Computed values

- a single Mo adatom on Co(0001) with Cu in a quarter of its top layer: RPBE (remark: functionals disagree on its spin; the added element's arrangement is assumed) closest Co separation at the energetically most favourable adsorption site 2.23 angstrom, adsorption height at the most stable site, measured from the clean surface's topmost atom 1.45 angstrom, Bader charge in the most favourable adsorption site 0.37 e, abs(ms) of the adatom from Hirshfeld partitioning, lowest-energy adsorption site 0.97 μB